First-principles data

We ran r²SCAN+rVV10 on K4AsBr (I41/amd) and found that its ΔE<sub>f</sub> is -0.94 eV per atom.
When C<sub>10</sub>H<sub>12</sub>F<sub>6</sub>O<sub>6</sub> (P2<sub>1</sub>) is calculated with r²SCAN+rVV10, the ΔE<sub>f</sub> is -0.85 eV per atom.
We ran DFT (r2SCAN) on Hf<sub>2</sub>MnIr (P4/mmm) and found that its ΔE<sub>f</sub> is -0.58 eV per atom.
We ran DFT (r2SCAN) on Co<sub>3</sub>Rh<sub>2</sub>Pt<sub>2</sub> (C2/m) and found that its ΔE<sub>f</sub> is -0.06 eV per atom.